Simulation summary

a single N-for-O substitution in a low-density model of amorphous InGaZnO4 at 5.53 g/cm³ (at an O site originally bonded to Zn at 1.96 Å, In at 2.05 Å, In at 2.07 Å, Fermi level at the conduction band minimum, against ½N2 and ½O2) was studied in DD-PBE0 (remark: a learned potential made the glass; not checked against measurements, and a related check on crystals missed; one site in one model; includes a lasting rearrangement of the glass), where its E_f (q = +1) equals 6.44 eV.
Ga on Si's site next to Sn on Si's site in diamond cubic Si [Fd-3m] (charge 0, spin 1/2, about C3v symmetry, nucleus: Sn with 3 Si at 2.53 Å and 1 Ga at 2.66 Å, part of the defect and with the most spin) was studied in PBEsol on HSE06 geometries (remark: probably depends on the cell's size; the isotropic part lacks core polarization), where its Fermi contact term of the ¹¹⁹Sn hyperfine interaction equals -150 MHz and its anisotropic ¹¹⁹Sn hyperfine coupling constant b (A∥ = a + 2b) equals -129 MHz.
Interstitial N in orthorhombic PdSi [No. 62] was studied in r2SCAN + defect scattering theory (remark: not checked against measurements), where its Δρ0,avg/c in the dilute limit equals 28.1 μΩ cm per at.%, its a-axis residual resistivity per atomic percent in the dilute limit equals 21.2 μΩ cm per at.%, its dilute-limit defect resistivity per at.% for current along b equals 29.0 μΩ cm per at.% and its Δρ0,c per at.% in the dilute limit equals 34.1 μΩ cm per at.%.
An H atom (neighbours Ga at 1.71 Å (which has 4 O), In at 1.98 Å (5 O); nearest O at 2.35 and 2.47 Å) at interstitial H (charge -1; as H on metal; nearest metals Ga at 1.7 Å, In at 2.0 Å, Ga at 3.3 Å, In at 3.3 Å and In at 3.4 Å) in a-InGaO (In:Ga = 1:1) was studied in LAK on r2SCAN geometries (remark: such values missed their lab check, which had only other elements; a learned potential made the glass; usually not the lowest form at this charge), where its ²H quadrupolar coupling constant (C_Q) equals 0.071 MHz and its EFG asymmetry parameter η equals 0.12.